Calculated properties

| Compound | System | Theory | Remark | ⁷¹Ga C_Q [MHz] |
|---|---|---|---|---|
| a-InGaZnO4 (cooling rate 270 K/ps) | Ga atom (bonded to 4 O; 3.54 Å from the defect) at an O vacancy holding one H (charge +1; as H on metal; the missing O was bonded to 2 In, 1 Ga and 1 Zn; nearest metals In at 2.0 Å, Zn at 2.2 Å, In at 2.8 Å, Ga at 3.3 Å and Ga at 3.5 Å) | LAK on r²SCAN geometries | such values missed their lab check; a learned potential made the glass; includes a lasting rearrangement of the glass | 18.2 |